formula & symmetry & case & method & remark & result \\
\hline
Ge$_{2}$ON$_{2}$ & Cmc2$_{1}$, #36 & temperature: 300, grain: 20 & r²SCAN & - & r2SCAN-BTE phonon thermal conductivity at 300 K, maximised over all directions 49.69 W/(m·K); isotopically pure average lattice thermal conductivity at 300 K (r2SCAN, BTE) 44.31 W/(m·K); r2SCAN BTE 4ph share of heat-carrying phonon scattering at T = 300 K 7.7 %; Λ$_{50}$ at 300 K (phonon BTE, r2SCAN) 224.0 nm; phononic thermal conductivity κ$_{ph}$ parallel to the crystallographic a axis at 300 K from the BTE at the r2SCAN level 31.50 W/(m·K); κ$_{lat}$,b (300 K, BTE, r2SCAN) 45.32 W/(m·K) \\
CrGeO$_{4}$ & Cmmm, #65 & temperature: 300 & r²SCAN & without scattering by electrons or spins; metallic, and in good metals electrons carry most of the heat; the lattice part leaves out scattering by electrons, so may be too high & r2SCAN-BTE phonon thermal conductivity at 300 K, maximised over all directions 41.05 W/(m·K); isotopically pure average lattice thermal conductivity at 300 K (r2SCAN, BTE) 28.92 W/(m·K); phononic thermal conductivity κ$_{ph}$ parallel to the crystallographic a axis at 300 K from the BTE at the r2SCAN level 25.26 W/(m·K); κ$_{lat}$,b (300 K, BTE, r2SCAN) 18.44 W/(m·K); lattice thermal conductivity along [001] at 300 K obtained by solving the BTE with r2SCAN force constants 41.05 W/(m·K) \\
NbFeSb & F$\bar{4}$3m, #216 & - & r²SCAN & - & r2SCAN-BTE phonon thermal conductivity at 300 K, maximised over all directions 30.50 W/(m·K) \\
SmAgO$_{2}$ & R$\bar{3}$m, #166 & - & r²SCAN & - & r2SCAN-BTE phonon thermal conductivity at 300 K, maximised over all directions 8.36 W/(m·K) \\
ZnTeO4 & Pbcn & - & r²SCAN & - & r2SCAN-BTE phonon thermal conductivity at 300 K, maximised over all directions 5.15 W/(m·K) \\
Cd$_{4}$ZnO$_{5}$ & R3m, #160 & - & r²SCAN & - & r2SCAN-BTE phonon thermal conductivity at 300 K, maximised over all directions 7.21 W/(m·K) \\
Zn3WN4 & Pmn21 & - & r²SCAN & - & r2SCAN-BTE phonon thermal conductivity at 300 K, maximised over all directions 41.30 W/(m·K) \\
SrYScTe$_{4}$ & P2/m, #10 & - & r²SCAN & - & r2SCAN-BTE phonon thermal conductivity at 300 K, maximised over all directions 3.32 W/(m·K) \\
Mg$_{2}$ZnTe$_{3}$ & Cc, #9 & - & r²SCAN & - & r2SCAN-BTE phonon thermal conductivity at 300 K, maximised over all directions 11.47 W/(m·K) \\
Ti3SnO8 & P2 & - & r²SCAN & - & r2SCAN-BTE phonon thermal conductivity at 300 K, maximised over all directions 9.57 W/(m·K) \\
KAlTe$_{2}$ & I4/mcm, #140 & - & r²SCAN+rVV10 & - & r2SCAN-BTE phonon thermal conductivity at 300 K, maximised over all directions 4.77 W/(m·K) \\
MgB$_{4}$ & Pnma, #62 & - & r²SCAN & - & r2SCAN-BTE phonon thermal conductivity at 300 K, maximised over all directions 17.07 W/(m·K) \\
Sr$_{3}$Sc(BO$_{3}$)$_{3}$ & R$\bar{3}$, #148 & - & r²SCAN & - & r2SCAN-BTE phonon thermal conductivity at 300 K, maximised over all directions 2.34 W/(m·K) \\
wurtsalt ZnZrN$_{2}$ & P3m1, #156 & - & r²SCAN & - & r2SCAN-BTE phonon thermal conductivity at 300 K, maximised over all directions 8.24 W/(m·K); lattice thermal conductivity enhancement on isotopic purification at 300 K (r2SCAN) 2.3 % \\
antifluorite Ca$_{2}$Si & - & - & r²SCAN & - & r2SCAN-BTE phonon thermal conductivity at 300 K, maximised over all directions 8.94 W/(m·K) \\
CdSiP$_{2}$ & I$\bar{4}$2d, #122 & - & r²SCAN+rVV10 & - & r2SCAN-BTE phonon thermal conductivity at 300 K, maximised over all directions 13.20 W/(m·K) \\
BaCa$_{2}$Sb$_{2}$ & P$\bar{3}$m1, #164 & - & r²SCAN+rVV10 & - & r2SCAN-BTE phonon thermal conductivity at 300 K, maximised over all directions 3.63 W/(m·K) \\
half-Heusler LiAlSi & - & - & r²SCAN & - & r2SCAN-BTE phonon thermal conductivity at 300 K, maximised over all directions 4.58 W/(m·K) \\
Sc$_{4}$O$_{4}$SeS$_{2}$ & Pc, #7 & - & r²SCAN & - & r2SCAN-BTE phonon thermal conductivity at 300 K, maximised over all directions 7.23 W/(m·K) \\
ZnO & F$\bar{4}$3m, #216 & - & r²SCAN & - & r2SCAN-BTE phonon thermal conductivity at 300 K, maximised over all directions 53.18 W/(m·K); lattice thermal conductivity enhancement on isotopic purification at 300 K (r2SCAN) 12.4 % \\
Cd$_{2}$SnSiP$_{4}$ & I$\bar{4}$, #82 & - & r²SCAN+rVV10 & - & r2SCAN-BTE phonon thermal conductivity at 300 K, maximised over all directions 12.53 W/(m·K) \\
zinc-blende GeSi & - & - & r²SCAN & - & r2SCAN-BTE phonon thermal conductivity at 300 K, maximised over all directions 135.15 W/(m·K) \\
CdZnTe$_{2}$ & P$\bar{4}$m2, #115 & - & r²SCAN+rVV10 & - & r2SCAN-BTE phonon thermal conductivity at 300 K, maximised over all directions 5.93 W/(m·K) \\
AgInSnS$_{4}$ & Imma, #74 & - & r²SCAN & - & r2SCAN-BTE phonon thermal conductivity at 300 K, maximised over all directions 2.47 W/(m·K) \\